1. a-HfO2/a-In3GaZn2O8 stack, O atom (bonded to 2 Hf at 1.97 to 2.03 Å and 1 Zn at 2.16 Å; 5.2 Å from the defect's centre; 1.3 Å into the amorphous HfO2 from the interface) at an O vacancy with added 2 H (charge +2; 0.4 Å into the amorphous In3GaZn2O8 from the interface) in a stack: PBEsol ΔSCF on HSE06 geometries (remark: atoms' shifts narrowly missed their lab check; one small model of the interface) O 1s binding energy shift relative to the average inside the defect-free amorphous HfO2 -0.28 eV, initial-state part of ΔE_B(O 1s) w.r.t. the mean E_B of interior sites in amorphous HfO2 with the defect absent -0.17 eV, final-state term in ΔE_B(O 1s), taking the interior mean of the defect-free amorphous HfO2 as zero -0.11 eV
2. a-In-Ga-O (cation ratio In:Ga = 1:2), O atom (neighbours Ga at 1.86 Å (which has 4 O), In at 2.09 Å (5 O), Ga at 2.12 Å (5 O), In at 2.26 Å (6 O)), defect-free, quenched sample 4: LAK ΔSCF on r2SCAN geometries (remark: not checked against measurements; a learned potential made the glass) E_B(O 1s) − ⟨E_B(O 1s, defect-free film)⟩ -0.18 eV
3. α-Al2O3 in R-3c, Hf on Al's site next to a vacancy of O, charge +1, atom: O with 3 Al at 1.86 to 1.99 Å and 1 Hf at 1.99 Å, 2.0 Å from the defect: HSE06 ΔSCF on r2SCAN geometries (remark: such values missed their lab check) ΔE_B(O 1s) relative to the perfect crystal 0.64 eV
4. a-Al2O3/a-SiO2 stack, O atom (bonded to 2 Al at 1.71 to 1.76 Å with an angle of 128°; 3.6 Å from the defect's centre; 3.6 Å into the amorphous Al2O3 from the other interface) at an O vacancy (charge -2; 4.4 Å into the amorphous Al2O3 from the interface) in a stack: r2SCAN ΔSCF on HSE06 geometries (remark: atoms' shifts narrowly missed their lab check; one small model of the interface; includes a wider rearrangement of the stack) ΔE_B(O 1s) relative to the same atom in the defect-free system -2.44 eV
5. low-density amorphous InGaZnO4 (5.24 g/cm³), hydroxyl's O at interstitial H (charge -1; with two electrons trapped on metals): r2SCAN ΔSCF (remark: a learned potential made the glass; without the cell's charged background, about 0.2 eV higher per unit of positive charge; some sites may ionize in a larger cell; some sites aren't minima in HSE06; most sites include a lasting rearrangement of the glass; most sites are probably less stable than at charge +1) site-averaged O 1s CLS (34 sites, site BE minus mean O BE in the defect-free film) 1.03 eV, minimum ΔE_B(O 1s) over 34 sites, referenced to the mean for O in the defect-free film 0.05 eV, XPS binding-energy shift of O 1s from the oxygen average in the defect-free film (highest value among 34 sites) 1.74 eV
6. In-Ga-Zn oxide (amorphous, 1:2:1 metal atomic ratio), O atom (neighbours Ga at 1.81 Å (which has 4 O), Zn at 1.95 Å (4 O), In at 2.19 Å (6 O)), defect-free, quenched sample 7: HSE06 ΔSCF on r2SCAN geometries (remark: not checked against measurements; a learned potential made the glass) E_B(O 1s) − ⟨E_B(O 1s, defect-free film)⟩ -0.39 eV
7. a-In-Zn-O (cation ratio In:Zn = 2:1), O atom (neighbours Zn at 2.13 Å (which has 4 O), In at 2.16 Å (6 O), In at 2.16 Å (5 O), In at 2.24 Å (6 O); 1.73 Å from the defect) at an O vacancy (charge +2; the missing O was bonded to 3 In and 1 Zn; nearest metals Zn at 2.0 Å, In at 2.4 Å, In at 2.5 Å, In at 2.6 Å and In at 3.3 Å): LAK ΔSCF on r2SCAN geometries (remark: not checked against measurements; a learned potential made the glass; without the cell's charged background, about 0.2 eV higher per unit of positive charge) E_B(O 1s) − ⟨E_B(O 1s, defect-free film)⟩ 0.53 eV
8. α-cristobalite SiO2 (101) with silanol number α_OH = 4.9 nm⁻² (single silanols), O atom (in C4H11HfO3; bonded to C and Hf; one of 2 alike) of the adsorbed product of the step O-Hf(OEt)3* + H2O → O-Hf(OH)(OEt)2* + EtOH (earlier: Hf(OEt)4 monomer binds at O-H and loses OEt as EtOH), coverage 0.61 per nm²: PBEsol ΔSCF on r2SCAN+rVV10 geometries (remark: not checked against measurements; the product may have lower forms) core-level O 1s binding-energy shift (relative to O bonded to C and Hf in gaseous Hf(OEt)4, a mean over 4 such atoms) 0.39 eV
9. monoclinic gallium oxide, Li substituting for Ga paired with Si substituting for Ga (Li(Ga)–Si(Ga)), charge -1, on the Ga site with 4 O at 1.84 to 1.87 Å and the Ga site with 6 O at 1.94 to 2.07 Å, atom: O with 1 Si at 1.68 Å and 2 Ga at 2.05 to 2.22 Å, 1.7 Å from the defect: PBEsol ΔSCF on r2SCAN geometries (remark: such values missed their lab check) O 1s core-level shift relative to the same site in the perfect crystal 0.09 eV, O 1s XPS chemical shift vs. the mean of all oxygen sites in the defect-free crystal 0.20 eV
10. a-Ga-Zn-O (cation ratio Ga:Zn = 1:1), O atom (neighbours Ga at 1.81 Å (which has 4 O), Zn at 1.89 Å (4 O), Ga at 1.90 Å (3 O); 2.96 Å from the defect) at an O vacancy (charge 0; the missing O was bonded to 1 Ga and 2 Zn; nearest metals Ga at 1.5 Å, Zn at 1.8 Å, Zn at 2.1 Å, Ga at 2.8 Å and Ga at 3.3 Å): LAK ΔSCF on r2SCAN geometries (remark: not checked against measurements; a learned potential made the glass) E_B(O 1s) − ⟨E_B(O 1s, defect-free film)⟩ -0.04 eV
11. In-Ga-Zn oxide (amorphous, 1:4:1 metal atomic ratio), O atom (neighbours Ga at 1.84 Å (which has 4 O), Ga at 1.87 Å (4 O), Ga at 2.04 Å (6 O)), defect-free, quenched sample 3: HSE06 ΔSCF on r2SCAN geometries (remark: not checked against measurements; a learned potential made the glass) E_B(O 1s) − ⟨E_B(O 1s, defect-free film)⟩ -0.01 eV
12. a-In-Ga-O (cation ratio In:Ga = 3:1), O atom (of a hydroxyl; neighbours In at 2.13 Å (which has 6 O), Ga at 2.20 Å (5 O), In at 2.25 Å (6 O); H at 0.974 Å; 0.97 Å from the defect) at interstitial H (charge +1; as a hydroxyl; nearest metals Ga at 2.2 Å, In at 2.6 Å, In at 2.6 Å, In at 2.7 Å and In at 2.7 Å): HSE06 ΔSCF on r2SCAN geometries (remark: a learned potential made the glass; without the cell's charged background, about 0.2 eV higher per unit of positive charge) E_B(O 1s) − ⟨E_B(O 1s, defect-free film)⟩ 1.83 eV
13. Si4O5N2 on Si(001), O atom (bonded to 2 Si at 1.62 to 1.63 Å with an angle of 122°; 5.1 Å from the defect's centre; 4.5 Å into the amorphous Si4O5N2 from the other interface) at an O vacancy with added 2 F (charge 0; 1.5 Å into the amorphous Si4O5N2 from the interface) in a stack: PBEsol ΔSCF on HSE06 geometries (remark: atoms' shifts narrowly missed their lab check; one small model of the interface) ΔE_B(O 1s) relative to the same atom in the defect-free system -0.18 eV, ΔE_B^initial(O 1s) vs. the same atom without the defect -0.19 eV, final-state component of the O 1s CLS vs. the same atom in the defect-free cell 0.01 eV
14. HZO (HfZrO4) in Pc, Ta substituting for Hf paired with Y substituting for Zr (Ta(Hf)–Y(Zr)), polar orthorhombic phase, Hf and Zr in alternate (001) planes, charge 0, atom: O with 1 Ta at 1.96 Å, 1 Zr at 2.16 Å and 1 Y at 2.19 Å, 2.0 Å from the defect: HSE06 ΔSCF on r2SCAN geometries (remark: such values missed their lab check) O 1s core-level shift relative to the same site in the perfect crystal 0.09 eV, O 1s XPS chemical shift vs. the mean of all oxygen sites in the defect-free crystal -0.14 eV
15. alpha-tin monoxide, In substituting for Sn paired with a missing O atom (In(Sn)–V(O)), charge +1, atom: O with 3 Sn at 2.15 to 2.26 Å and 1 In at 2.41 Å, 2.4 Å from the defect: r2SCAN ΔSCF (remark: such values missed their lab check) ΔE_B(O 1s) relative to the perfect crystal 0.03 eV, initial-state component of the oxygen 1s XPS chemical shift, referenced to the defect-free host 0.16 eV, core-hole screening component of the oxygen 1s XPS chemical shift vs. the defect-free crystal -0.13 eV
16. a-Al2O3/a-InGa3Zn2O8 stack, O atom (bonded to 2 Al at 1.70 to 1.81 Å with an angle of 156°; 4.7 Å from the defect's centre; 3.7 Å into the amorphous Al2O3 from the other interface) at an O vacancy (charge 0; 5.2 Å into the amorphous Al2O3 from the interface) in a stack: PBEsol ΔSCF on HSE06 geometries (remark: atoms' shifts narrowly missed their lab check; one small model of the interface) O 1s binding energy shift relative to the average inside the defect-free amorphous Al2O3 -1.40 eV, initial-state part of ΔE_B(O 1s) w.r.t. the mean E_B of interior sites in amorphous Al2O3 with the defect absent -1.02 eV, final-state term in ΔE_B(O 1s), taking the interior mean of the defect-free amorphous Al2O3 as zero -0.38 eV
17. Al2O3 film on the GaN(0001) substrate, O atom (bonded to 1 H at 0.98 Å, 2 Al at 1.97 to 2.08 Å and 1 Ga at 1.98 Å; bonded to the added H; 0.8 Å into the amorphous Al2O3 from the interface at the Ga face (0001) of GaN) at an O vacancy with added 2 H (charge +2; 0.9 Å into the amorphous Al2O3 from the interface at the Ga face (0001) of GaN) in a stack: HSE06 ΔSCF (remark: atoms' shifts narrowly missed their lab check; one small model of the interface; the glass has partly ordered) ΔE_B(O 1s) relative to the same atom in the defect-free system 3.43 eV
18. amorphous In-Ga oxide (In:Ga = 1:5), O atom (of a hydroxyl; neighbours Ga at 2.10 Å (which has 6 O), In at 2.13 Å (6 O), In at 2.33 Å (5 O); H at 0.980 Å; 0.98 Å from the defect) at interstitial H (charge +1; as a hydroxyl; nearest metals Ga at 2.3 Å, In at 2.4 Å, Ga at 2.5 Å, In at 2.7 Å and Ga at 2.8 Å): r2SCAN ΔSCF (remark: a learned potential made the glass; without the cell's charged background, about 0.2 eV higher per unit of positive charge) E_B(O 1s) − ⟨E_B(O 1s, defect-free film)⟩ 1.25 eV
19. amorphous HfO2 surface with OH at an areal density of 6.7 nm⁻², O atom (in a molecule with no bond to the surface; bonded to S; one of 2 alike) of intact adsorbed MeSO3H, coverage 0.84 per nm²: r2SCAN ΔSCF on r2SCAN+rVV10 geometries (remark: not checked against measurements; one small patch, and a learned potential made the glass; at best metastable, as a reacted form is lower) ΔBE(O 1s) relative to gas-phase MeSO3H (O bonded to S) -1.65 eV, initial-state part of the O 1s shift (relative to O bonded to S in gaseous MeSO3H) -0.53 eV, final-state (screening) part of the O 1s shift (relative to O bonded to S in gaseous MeSO3H) -1.12 eV
20. anatase TiO2 in I41/amd, Ni on Ti's site, charge 0, atom: O with 1 Ni at 1.87 Å and 2 Ti at 1.94 Å, 1.9 Å from the defect: r2SCAN ΔSCF (remark: such values missed their lab check; metastable, as the same atoms form a lower defect) ΔE_B(O 1s) relative to the perfect crystal 0.09 eV, initial-state component of the oxygen 1s XPS chemical shift, referenced to the defect-free host 0.43 eV, core-hole screening component of the oxygen 1s XPS chemical shift vs. the defect-free crystal -0.34 eV
21. a-Ga-Zn-O (cation ratio Ga:Zn = 1:2), O atom (of those within 4 Å) whose 1s level changes most at interstitial H (charge -1): LAK ΔSCF on r2SCAN geometries (remark: not checked against measurements; a learned potential made the glass; without the cell's charged background, about 0.2 eV higher per unit of positive charge; some sites include a lasting rearrangement of the glass; most sites probably have a lower form) O 1s core-level shift (CLS) averaged over the 5 sites with 4 Zn as bonded neighbours and referenced to the mean O binding energy in the defect-free film -0.71 eV
22. amorphous In-Ga-Zn oxide (In:Ga:Zn = 4:1:1), O atom (neighbours Ga at 1.82 Å (which has 4 O), In at 2.10 Å (4 O), In at 2.14 Å (5 O); 2.39 Å from the defect) at an O vacancy (charge 0; the missing O was bonded to 2 In and 1 Ga; nearest metals Ga at 1.6 Å, In at 1.8 Å, In at 2.5 Å, In at 3.3 Å and In at 3.5 Å): r2SCAN ΔSCF (remark: not checked against measurements; a learned potential made the glass) E_B(O 1s) − ⟨E_B(O 1s, defect-free film)⟩ 0.33 eV
23. a-Al2O3/a-In3GaZn2O8 stack, O atom (bonded to 1 Ga at 1.88 Å, 2 Zn at 1.95 to 2.05 Å and 1 In at 2.31 Å; 5.3 Å from the defect's centre; 6.9 Å into the amorphous In3GaZn2O8 from the other interface) at an O vacancy with added 2 F (charge 0; 6.6 Å into the amorphous In3GaZn2O8 from the interface) in a stack: r2SCAN ΔSCF on HSE06 geometries (remark: atoms' shifts narrowly missed their lab check; one small model of the interface; includes a wider rearrangement of the stack) O 1s binding energy shift relative to the average inside the defect-free amorphous In3GaZn2O8 1.15 eV